{"formula": "LaBiAl₂O₆ (lanthanum bismuth aluminum oxide)", "sg": "I4mm", "xc": "OFR2", "CBM effective mass [m₀]": 0.33}
{"formula": "Li₂TlPO₄", "sg": "I4̄2m", "xc": "AM05", "CBM effective mass [m₀]": 0.72}
{"formula": "CaMgSe₂ (calcium magnesium selenide)", "sg": "R3̄m", "xc": "PBEsol+D3(BJ)", "CBM effective mass [m₀]": 0.39}
{"formula": "Pb₃S₂Se", "sg": "Cmcm", "xc": "PBEsol", "remark": "doubtful", "CBM effective mass [m₀]": 0.51}
{"formula": "Ca₂OTe", "sg": "I4̄2d", "xc": "r2SCAN+D3(BJ)", "remark": "doubtful", "CBM effective mass [m₀]": 0.29}
{"formula": "SrSi₂ (strontium silicide)", "sg": "Pnma", "xc": "r2SCAN", "CBM effective mass [m₀]": 0.40}
{"formula": "SrSb₂Sc₂O₇", "sg": "R32", "xc": "r2SCAN", "CBM effective mass [m₀]": 1.42}
{"formula": "MgZn₂WN₄ (magnesium zinc tungsten nitride)", "sg": "I4̄2m", "xc": "BLYP", "CBM effective mass [m₀]": 0.59}
{"formula": "RbKAuSb (rubidium potassium gold antimonide)", "sg": "P2₁/m", "xc": "r2SCAN", "CBM effective mass [m₀]": 0.38}
{"formula": "Sr₂ZnSeO₆", "sg": "Fm3̄m", "xc": "mBJ", "CBM effective mass [m₀]": 0.34}
{"formula": "TiSiC2", "sg": "P3m1", "xc": "TASK", "remark": "doubtful", "CBM effective mass [m₀]": 0.28}
{"formula": "KLiMgTe₂ (potassium lithium magnesium telluride)", "sg": "P3m1", "xc": "r2SCAN", "CBM effective mass [m₀]": 0.23}
{"formula": "Cd2GeTe4", "sg": "I-4", "xc": "WC", "CBM effective mass [m₀]": 0.08}
{"formula": "Na₂PdH₆ (sodium palladium hydride)", "sg": "Fm3̄m", "xc": "PBEsol", "CBM effective mass [m₀]": 0.41}
{"formula": "Be2PdO4", "sg": "Cmmm", "xc": "r2SCAN", "CBM effective mass [m₀]": 0.65}
{"formula": "RbAgS", "sg": "P63/mmc", "xc": "LDA", "remark": "doubtful: the gap is so narrow that the bands may be inverted", "CBM effective mass [m₀]": 0.06}